WMoS2Te2 (space group P-6m2), neutral interstitial hydrogen atom (H_{i}), 24-atom supercell by HSE06 => theoretical widest gap near the Fermi level 0.468 eV, theoretical gap between filled and empty levels 0.000 eV, net spin moment of the cell 1 μB, largest spin moment on one atom 0.241 μB
Al8As7Bi (space group Pmm2) by HSE06 => theoretical widest gap near the Fermi level 1.157 eV, theoretical gap between filled and empty levels 1.157 eV
Mg3CdF8 (space group P2/m), neutral vacancy on the magnesium sublattice (V_{Mg}) (site 2 of 2), 24-atom supercell by HSE06 => theoretical widest gap near the Fermi level 5.313 eV, theoretical gap between filled and empty levels 0.635 eV, net spin moment of the cell 2 μB, largest spin moment on one atom 0.539 μB
protactinium pentachloride (space group C2/c), hafnium on the protactinium site (Hf_{Pa}), 25% Hf doping by HSEsol => theoretical widest gap near the Fermi level 2.668 eV, theoretical gap between filled and empty levels 0.780 eV, net spin moment of the cell 1 μB, largest spin moment on one atom 0.486 μB
Zn2SeS (space group P-4m2), neutral sulfur-on-selenium antisite defect (S_{Se}), 32-atom supercell by HSE06@PBE => theoretical widest gap near the Fermi level 2.693 eV, theoretical gap between filled and empty levels 2.693 eV
BiSeI (space group Pnma), neutral Bi vacancy, 24-atom cell by PBE+D3(BJ) => theoretical widest gap near the Fermi level 0.422 eV, theoretical gap between filled and empty levels 0.000 eV [measured: undoped BiSeI (Pnma): optical gap 1.28 eV (optical absorption)]
wurtzite CdS (space group P63mc), Mn substituting for Cd, 1 in 18 by PBE => theoretical widest gap near the Fermi level 0.821 eV, theoretical gap between filled and empty levels 0.821 eV [measured: undoped CdS (greenockite, P63mc): band gap 2.4 eV]
Cu4SnP10 (space group R3m), germanium on the phosphorus site (Ge_{P}) (site 4 of 4), 5% Ge doping by r2SCAN => theoretical widest gap near the Fermi level 0.458 eV, theoretical gap between filled and empty levels 0.000 eV
2H-silicon carbide, neutral interstitial hydrogen atom (H_{i}), 48-atom supercell by PBEsol => theoretical widest gap near the Fermi level 1.242 eV, theoretical gap between filled and empty levels 0.217 eV [measured: undoped SiC (2H, P63mc): band gap 3.3 eV (298 K, indirect, approximate)]
Li6MgCl8 (space group I4/mmm), sodium on the lithium site (Na_{Li}), 1 in every 12 substituted by HSE06@PBE => theoretical widest gap near the Fermi level 7.442 eV, theoretical gap between filled and empty levels 7.442 eV
Ge2SSe3 (space group C2), in-plane biaxial strain of +2%, (100)-oriented, i.e. {001} in the tetragonal setting by HSE06@PBE => theoretical widest gap near the Fermi level 2.663 eV, theoretical gap between filled and empty levels 2.663 eV
In2Ge2O7 (space group Fd-3m), neutral O vacancy (4-fold site), 44-atom cell by r²SCAN+rVV10 (remark: doubtful) => theoretical widest gap near the Fermi level 2.000 eV [measured: undoped In2Ge2O7 (C2/m): band gap 4.43 eV]
Al6P5N (space group P31m), carbon on the phosphorus site (C_{P}) (site 1 of 2), 1 in every 15 substituted by PBE => theoretical widest gap near the Fermi level 1.575 eV, theoretical gap between filled and empty levels 0.000 eV
zincblende indium phosphide (space group F-43m), neutral phosphorus-on-indium antisite defect (P_{In}), 32-atom supercell by PBE+D3 => theoretical widest gap near the Fermi level 0.454 eV, theoretical gap between filled and empty levels 0.454 eV [measured: undoped InP (cubic (-43m), F-43m): band gap 1.35 eV]
Al2O3 (space group R-3) by r2SCAN => theoretical widest gap near the Fermi level 6.922 eV, theoretical gap between filled and empty levels 6.922 eV [measured: Al2O3 (α (sapphire), R-3c): band gap 8.8 eV]
ScAl3N4 (space group Pm-3m), oxygen on the nitrogen site (O_{N}) (next to 6 Al), 6.25% O doping by HSE06 => theoretical widest gap near the Fermi level 3.543 eV, theoretical gap between filled and empty levels 0.000 eV
tungsten ditelluride, nanosheet by PBE => theoretical widest gap near the Fermi level 1.228 eV, theoretical gap between filled and empty levels 1.228 eV
2H-gallium arsenide by HSE06 => theoretical widest gap near the Fermi level 1.015 eV, theoretical gap between filled and empty levels 1.015 eV [measured: GaAs (phase not stated): band gap 1.4 eV (n+ layer, rounded value)]
Na2PtO3 (space group Fddd), aluminum on the platinum site (Al_{Pt}), 1 in every 4 substituted by PBEsol0 => theoretical widest gap near the Fermi level 2.442 eV, theoretical gap between filled and empty levels 0.621 eV, largest spin moment on one atom 0.266 μB
AlN (space group I4/mmm), neutral O interstitial, under -2% of biaxial strain in the (001) plane, 32-atom cell by SCAN => theoretical widest gap near the Fermi level 5.198 eV, theoretical gap between filled and empty levels 5.198 eV [measured: undoped AlN (wurtzite, P63mc): band gap 6.2 eV (300 K, direct)]
HfZrS4 (space group P2/m), +2% (100) biaxial strain ({0001} of the parent hexagonal lattice) by PBE+D3(BJ) => theoretical widest gap near the Fermi level 0.817 eV, theoretical gap between filled and empty levels 0.817 eV
MgScGaO4 (space group R3m) by PBE => theoretical widest gap near the Fermi level 3.103 eV, theoretical gap between filled and empty levels 3.103 eV
InAl5N6 (space group P3m1), magnesium on the aluminum site (Mg_{Al}) (site 5 of 5), 6.67% Mg doping by PBE0 (remark: doubtful: the moment doesn't fit the electron count, so bands are partly filled on this k-mesh) => theoretical widest gap near the Fermi level 2.551 eV, theoretical gap between filled and empty levels 0.000 eV, net spin moment of the cell 0.778 μB, largest spin moment on one atom 0.198 μB
Cd4SeS3 (space group P-43m), Ag substituting for Cd, 1 in 16 by PBEsol => theoretical widest gap near the Fermi level 0.698 eV, theoretical gap between filled and empty levels 0.000 eV